compound	system	theory	closest bonding distance of adsorbate N to surface Ru [angstrom]
imidazole adsorbed on bare Ru(0001)	coverage 0.99 × 10¹⁴ cm⁻², molecular state	vdW-DF2	2.24
Ti(NMe2)4 adsorbed on bare RuAl(110)	coverage 1.00 per nm², intact	vdW-DF2	2.31